Computed values

K2TaNbO6 in P4mm / the study of doping limits (r2SCAN, against HSE06's band edges) / p-type doping limit above the valence-band top 0.95 eV / n-type doping limit below the conduction-band bottom -1.23 eV
beta-GaS in P63/mmc / the study of doping limits (r2SCAN+rVV10, against HSE06's band edges) / p-type doping limit above the valence-band top -0.45 eV / n-type doping limit below the conduction-band bottom -0.31 eV
pyrochlore Lu2Ge2O7 / the study of doping limits (r2SCAN, against HSE06's band edges) / p-type doping limit above the valence-band top 1.26 eV / n-type doping limit below the conduction-band bottom 0.97 eV
Mg4As2O in I4/mmm / the study of doping limits (r2SCAN+rVV10, against HSE06's band edges) / p-type doping limit above the valence-band top -0.09 eV / n-type doping limit below the conduction-band bottom 0.11 eV